tetragonal CdBeSe2 (I-42d, no. 122); DFT-r2SCAN; optical dielectric constant 6.14; lattice contribution to the permittivity ε_latt 3.33; index of refraction 2.48; refractive index anisotropy (Δn) 0.093; sub-gap reflectivity R 0.181; αe 13.4 Å³ per formula unit
monoclinic LaNbVO6 (C2, no. 5); r²SCAN+U and HSE06 (remark: has imaginary modes); optical dielectric constant 4.53; index of refraction 2.13; refractive index anisotropy (Δn) 0.279; sub-gap reflectivity R 0.130; αe 15.5 Å³ per formula unit; highest polar longitudinal optical phonon frequency 792 cm-1